{"formula": "TaW₄Cr₄", "sg": "I4/mmm, tetragonal", "case": "+2% biaxial strain in the (001) plane, other dimensions held", "xc": "r²SCAN+SOC", "DOS near EF (about ±0.2 eV) [states/eV per atom]": 0.494}